DFT results

Mg2Ga2O5 (Imma), no spin | r2SCAN | formation energy per atom -2.48 eV/atom
ThMn3Au2 (P6/mmm) | r2SCAN | formation energy per atom -0.37 eV/atom
ZrAu2AsP (Pmm2) | r²SCAN+rVV10 | formation energy per atom -0.55 eV/atom
RuNb2O7 (P21/c) | r²SCAN+rVV10 | formation energy per atom -2.40 eV/atom
ZrNbWN5 (C2/m) | r2SCAN | formation energy per atom -0.99 eV/atom
Ti2Co3RuIn2 (Pn-3m) | r2SCAN | formation energy per atom -0.29 eV/atom
Cr2ZnGe (P213), no spin | r2SCAN | formation energy per atom 0.39 eV/atom
CuGaGeP3 (C2) | r²SCAN+rVV10 | formation energy per atom -0.24 eV/atom
Si6B7P7H36 (R3) | r2SCAN | formation energy per atom -0.10 eV/atom
SrScO (Cmcm) | PBEsol | formation energy per atom -2.00 eV/atom
V12Fe5B2 (Amm2) | r2SCAN | formation energy per atom -0.26 eV/atom
Ru3Si (I-4) | r2SCAN | formation energy per atom -0.23 eV/atom
Bi2MoO5 (P-1) | r²SCAN+rVV10 | formation energy per atom -1.60 eV/atom
double perovskite Ba2ScOsO6 | r2SCAN | formation energy per atom -2.79 eV/atom
Tl2MnF6 (F-43m) | HSE06 | formation energy per atom -2.21 eV/atom
Nb5GaSb2 (I4/mcm) | r2SCAN | formation energy per atom -0.39 eV/atom